DFT results

r²SCAN+rVV10 predicts that one Ar atom in a-InGaZnO<sub>4</sub> (at one cell's lowest site, centred 2.09 Å from the nearest atom of the undisturbed glass, closest contact Ar to Zn 2.49 Å, at rest) (remark: a learned potential made the glass; bonds of the glass change) has a Bader atomic charge Q(Ar) of -0.02 e, a maximum atomic displacement of the glass of 0.92 Å and a host strain energy of 0.58 eV.
r²SCAN+rVV10 gives one Ar atom in a-Y<sub>2</sub>Si<sub>2</sub>O<sub>7</sub> (at one cell's lowest site, centred 2.52 Å from the nearest atom of the undisturbed glass, closest contact Ar to O 2.70 Å, at rest) (remark: a learned potential made the glass) a Bader atomic charge Q(Ar) of -0.02 e, a maximum atomic displacement of the glass of 0.24 Å and a host strain energy of 0.20 eV.